Compound; Space group; Case; Functional; Remark; Result
clean β-Si3N4(0001) surface; -; "band of the N-C stretch of CH2 bonded to C and N (mixed with the N-C stretch of CH3 bonded to N; skeletal bend at Si bonded to four N; the highest in wavenumber of 3 such; one mode per cell) at the reacting site after the step Hf(NEtMe)4 → Hf(NEtMe)3* + NEtMe*, 1.5 nm² cell"; PBEsol; "not checked against measurements; the product may have lower forms; rough, from few k-points"; sum of the two in-plane components of the infrared intensity per cell 94 km/mol
fluorine interstitial (F_i) in a-In-Ga-Zn-O with In:Ga:Zn = 4:1:1; -; mean over sites, Fermi level at the conduction band minimum, against ½F2; DD-PBE0; "a learned potential made the glass; not checked against measurements"; formation energy in charge state -1 -3.28 eV
lithium tantalate (LiTaO3); R3c, rhombohedral; LiNbO3-type structure, in uniaxial strain normal to (10-10), lateral lattice held; r²SCAN; -; "true axial stress σt under 1.2% tensile strain 2.80 GPa; true axial stress σt under 3% tensile strain 6.45 GPa; true axial stress σt under 6% tensile strain 11.1 GPa; true axial stress σt under 7.5% tensile strain 12.7 GPa; true axial stress σt under 8.1% tensile strain 13.0 GPa; true axial stress σt under 8.6% tensile strain 13.1 GPa"
Mg2Ru5B4; Pbam, orthorhombic; r2SCAN structure, axes c < a < b; PBEsol; -; average carrier speed at the Fermi level 3.46 ×10⁵ m/s
zinc blende GaN with Lu on 16.7% of the cation sites; -; stress-free, one quasi-random Ga40Lu8N48 cell; PBEsol; not checked against measurements; total energy relative to the wurtzite structure 34.6 meV per formula unit
Mg3Au; P63cm; r2SCAN structure; PBEsol; -; "ρλ along the a axis at constant λ 14.3 ×10⁻¹⁶ Ω m²; product of bulk resistivity and electron mean free path for current along c, with constant mean free path 19.9 ×10⁻¹⁶ Ω m²; ratio λ/⟨σ⟩ of mean free path to direction-averaged conductivity (constant λ) 15.8 ×10⁻¹⁶ Ω m²"
gaseous Ni(triaz)2; -; triaz: 1,3-diisopropyltriazenido; ωB97M-V//PBE0-D3(BJ); a ground state's spin is unsure; ET − ES 15.0 kJ mol⁻¹
hexagonal La2O3; P-3m1; Cr on La's site, with the pure elements as reservoirs; HSE06; "a hybrid suits this metal reservoir poorly; not checked against measurements"; "defect formation energy at the valence band maximum (q = -1) 7.64 eV; defect formation energy at the valence band maximum (q = -3) 17.14 eV"
reaction Ni(CH2CHCH)(Cp)* → Ni(Cp)* + CH2CHCH* on Ni/Si-terminated NiSi(111); -; -; optB88-vdW//rev-vdW-DF2; the same calculation in rev-vdW-DF2 missed its lab check; reaction barrier measured from the adsorbed reactant 0.44 eV
vapor-phase conversion of Pt(acac)2 and AlH3 into PtH(acac) and AlH2(acac) via exchange of ligands; -; acac: acetylacetonate; transition-state theory with Eckart tunneling on r²SCAN-D4//ωB97X-D3(BJ); "not checked against measurements; a far lower saddle may exist; overstated, as the saddle lies below the reactants"; "log10 of the bimolecular rate constant in cm³/(molecule·s) at 100 °C (high-pressure limit) -10.2; log10 of the bimolecular rate constant in cm³/(molecule·s) at 200 °C (high-pressure limit) -10.8; log10 of the bimolecular rate constant in cm³/(molecule·s) at 300 °C (high-pressure limit) -11.2; log10 of the bimolecular rate constant in cm³/(molecule·s) at 400 °C (high-pressure limit) -11.4"
hawleyite (cadmium(II) sulfide); -; Ta on the Cd site; DD-RSH-CAM; "spin-orbit coupling matters here, and is left out; less sure for a partly filled d or f shell"; "charge-state transition level (+2/+3) referenced to the VBM 1.33 eV; charge-state transition level (+2/+3) under the CBM 1.35 eV; charge-state transition level (+1/+2) referenced to the VBM 1.75 eV; charge-state transition level (+1/+2) under the CBM 0.93 eV"
4H-SiC; P63mc; interstitial N, net spin 0 μB at charge +1 and 1 μB at charge 0; HISS; such values missed their lab check; "photoluminescence linewidth at 0 K for recombination of a conduction-band electron with the defect in charge state +1 0.52 eV; free-to-bound emission linewidth at 0 K (hole capture in charge state 0) 0.48 eV"
2H-WS2 (P63/mmc) with Nb on 3.12% of the W sites (5.7×10²⁰ cm⁻³); -; bulk layered crystal, periodic array of neutral dopants, at the undoped r2SCAN+rVV10 lattice, no spin-orbit coupling; TASK on r²SCAN+rVV10 geometries; not checked against measurements; number of valence-band holes per acceptor 1
[WO(C2O4)(OH)2(H2O)] dissolved in water; -; "distorted octahedral, singlet, ligand bound by 2 carboxyl O; ligand, in any protonation state: oxalate"; B3LYP-D4/C-PCM with no outer waters; -; "d_min(W–O_carboxyl) 2.032 angstrom; length of the longest tungsten–carboxyl oxygen bond 2.043 angstrom; W–O distance (terminal oxo) 1.703 angstrom; shortest W–OH bond length 1.872 angstrom; longest W–O(hydroxo) distance 1.878 angstrom; W–OH2 bond length 2.351 angstrom"
abstraction reaction MoCl4 + SiH3 → MoCl3 + SiH3Cl in the gas phase; -; -; ωB97M-V//ωB97X-D3(BJ); -; "Eckart-barrier tunneling enhancement factor at the highest saddle point at 100 °C 1; Eckart-barrier tunneling enhancement factor at the highest saddle point at 200 °C 1; Eckart-barrier tunneling enhancement factor at the highest saddle point at 300 °C 1; Eckart-barrier tunneling enhancement factor at the highest saddle point at 400 °C 1"
uncovered (0001) face of ruthenium; -; N atom (bonded to 2 C and Si, and to Ru of the surface) of intact adsorbed trimethyl(pyrrolidino)silane, coverage 0.99 per nm²; r²SCAN on r²SCAN+rVV10 geometries; -; "Bader charge on N in the ground state -1.38 e; net Bader charge of the core-ionized nitrogen atom, core-hole charge included -1.27 e; gain in QTAIM electron population of the adsorbate due to the core hole (exaggerates the charge transfer) 0.46"